| Formula | Symmetry | Case | Theory | Remark | Result |
|---|---|---|---|---|---|
| MnCd2 | P4/mmm | - | r2SCAN | not the ground state | bulk modulus 54 GPa |
| HfMnCu₂S₄ | I4̄2m | +1% equibiaxial strain in (010) | HSE06 | - | volume 21.0 Å³/atom |
| Al3P2As | P3m1 | at 2 GPa | optB88-vdW | - | calculated band gap 1.48 eV |
| Al₄TlRh₅ | P4/mmm | [100], [001] shear strain component = +3.6% | r2SCAN | - | calculated band gap 0.00 eV |
| ordered Cd₀.₅Hg₀.₅Se | P4/mmm | - | r2SCAN | - | volume 23.3 Å³/atom |
| HgZnCuBTe₄ | I4̄ | - | PET-OMAD-S (machine-learned potential) | - | elastic constant C44 31.07 GPa; Poisson's ratio (Hill average) 0.318; longitudinal speed of sound in a polycrystal 3.592 km/s; transverse speed of sound in a polycrystal 1.855 km/s; elastic Debye temperature 209.4 K |
| FeSbO4 | I41md | - | r2SCAN | - | formation energy -1.61 eV/atom |
| ordered HgSe₀.₅Te₀.₅ | P4̄m2 | - | r2SCAN | - | volume 32.6 Å³/atom |